DFT results

r²SCAN+rVV10 run on hydroxylated (101) surface of α-cristobalite SiO2, 4.9 OH nm⁻², all single silanols, reaction O-Ni(dmamp)* + H2O → O-Ni(OH)* + Hdmamp (co-reactant's ligand exchange; following O-H* + Ni(dmamp)2 → O-Ni(dmamp)* + Hdmamp; the grafted Ni is bonded to one O and one OH of the surface; dmamp = 1-dimethylamino-2-methyl-2-propoxo), in-plane supercell area 1.63 nm² (remark: not checked against measurements; the reference surface isn't in its lowest form; the reference surface relaxed to a lower form) finished: energy required to desorb the gaseous product = 1.60 eV
ωB97M-V//r²SCAN+rVV10 run on GaN(0001), with OH on three in four of the top Ga atoms and H2O on the rest, reaction O-H* + Ti(NMe2)4 → O-Ti(NMe2)3* + HNMe2 (first ligand exchange), 1.05 nm² cell (remark: not checked against measurements; includes a rearrangement after desorption; other bonds change too; the polar slab has an unscreened field) finished: energy required to desorb the gaseous product = -1.26 eV